At the r²SCAN (VASP) level, Mg_Ag at the ISF on the (111) plane in metallic silver (Fm-3m) (remark: not checked against measurements) shows a segregation energy (on the site nearest the fault plane, negative if bound) of -0.011 eV.
At the HSE06 on r²SCAN geometries level, Na interstitial at the (111) CTB in carborundum (F-43m) (twinned by rotation, not reflection, net charge +1) (remark: not checked against measurements) shows a segregation energy (on the lowest site in the fault, negative if bound, from the side of the polar fault on which the guest's energy is lower) of -1.265 eV.
According to PBEsol on r²SCAN geometries, Ca_In at the (10-10) IDB* inversion domain boundary in indium mononitride (P6_3mc) (in the q = -1 charge state) (remark: not checked against measurements) has a segregation energy (on the site nearest the fault plane, negative if bound) of -0.095 eV.
At the PBEsol on r²SCAN geometries level, scandium replacing aluminum at the prismatic stacking fault on the (11-20) plane in aluminium nitride (P6_3mc) (1/2[1-101] translation, in the 0 charge state) (remark: not checked against measurements) shows a segregation energy (on the site nearest the fault plane, negative if bound) of -0.251 eV.
At the PBEsol on r²SCAN geometries level, Ir-site Sn at the energy barrier top for 1/6[11-2] shear on (111) in iridium (Fm-3m) (remark: not checked against measurements) shows a segregation energy (on the site nearest the fault plane, negative if bound) of -0.334 eV.
According to r²SCAN (VASP), S_As at the ISF on the (111) plane in gallium monoarsenide (F-43m) (in the q = +1 charge state) (remark: not checked against measurements; uncertain by about 0.005 eV from the potential step across the fault) has a segregation energy (on the site nearest the fault plane, negative if bound, from the side of the polar fault on which the guest's energy is lower) of -0.019 eV.
According to RPBE on r²SCAN geometries, Li substituting for Ru at the I2 intrinsic stacking fault on (0001) in elemental ruthenium (P6_3/mmc) (remark: not checked against measurements; the reference site may not be converged) has a segregation energy (on the site nearest the fault plane, negative if bound) of -0.323 eV.
According to RPBE on r²SCAN geometries, tungsten on a rhodium site at an antiphase domain boundary lying on (110) in rhodium aluminide (Pm-3m) (displacement vector 1/2[1-11], after lateral displacement from the ideal structure) (remark: not checked against measurements; the reference site may not be converged; the guest's magnetic state differs between sites) has a segregation energy (on the site nearest the fault plane, negative if bound) of 0.055 eV.
At the r²SCAN level, germanium on a carbon site at a coherent twin boundary (CTB) on (111) in carbon (Fd-3m) (in the q = 0 charge state) (remark: not checked against measurements) shows a segregation energy (on the site nearest the fault plane, negative if bound) of -0.312 eV and a change in the fault energy per 1% of sites (estimated for a dilute random solution) of -7.6 mJ/m².
At the r²SCAN+rVV10 on rescaled rev-vdW-DF2 geometries level, Ni substituting for one Co atom at a depth of 0.1 Å in Co/Si-terminated CoSi(100) (remark: the same calculation in rev-vdW-DF2 missed its lab check on pure metals; the slab may have a lower magnetic state) shows a segregation energy (from the like site 4.3 Å deep, negative if this site is favored) of -0.40 eV.
At the RPBE on rescaled rev-vdW-DF2 geometries level, the Si-terminated C54-TiSi2(111) surface with one Si atom at 3.1 Å depth replaced by N (lattice parameters a < b < c, N moves off the lattice site on relaxation) (remark: the same calculation in rev-vdW-DF2 missed its lab check on pure metals; the clean surface is partly reconstructed; a host atom moved far off its site; reference state: metastable, as a structure with a displaced host atom lies lower) shows a segregation energy (from the like site 4.4 Å deep, negative if this site is favored) of -0.18 eV.
According to r²SCAN, indium replacing zinc at the prismatic stacking fault on the (11-20) plane in zinc monoxide (P6_3mc) (1/2[1-101] translation, in the +1 charge state) (remark: not checked against measurements) has a segregation energy (on the site nearest the fault plane, negative if bound) of -0.037 eV.
According to HSE06 on r²SCAN geometries (VASP), In on Al's site at the intrinsic stacking fault on (111) in AlSb (F-43m) (charge 0) (remark: not checked against measurements) has a segregation energy (on the site nearest the fault plane, negative if bound) of -0.014 eV.
At the r²SCAN+rVV10 on rescaled rev-vdW-DF2 geometries level, Cu in place of one Si atom 2.3 Å below the Mo/Si-terminated tetragonal MoSi2(110) surface (remark: the same calculation in rev-vdW-DF2 missed its lab check on pure metals; reference state: run without spin, though it may be magnetic) shows a segregation energy (from the like site 4.5 Å deep, negative if this site is favored) of -0.02 eV.
At the PBEsol on r²SCAN geometries level, Na on Cd's site at the intrinsic stacking fault on (111) in CdTe (F-43m) (charge -1) (remark: not checked against measurements) shows a segregation energy (on the site nearest the fault plane, negative if bound, from the side of the polar fault on which the guest's energy is lower) of -0.010 eV and a segregation energy (on the lowest site near the fault, negative if bound, from the side of the polar fault on which the guest's energy is lower) of -0.012 eV.
At the PBEsol on r²SCAN geometries level, H interstitial at the (0001) I2 stacking fault in titanium (P6_3/mmc) (remark: not checked against measurements) shows a segregation energy (on the lowest site in the fault, negative if bound) of -0.255 eV.